Compound	Space group	Theory	Energy width ΔE of the hyperbolic window [eV]	⟨ε2^inter⟩ (800–2500 nm)
Ta-Nb-Ga compound Ta2Nb5Ga	I4/mmm	r2SCAN	0.00	59
Sr-Rh-Sn-Bi compound SrRh2SnBi	P4/nmm	r2SCAN	0.00	32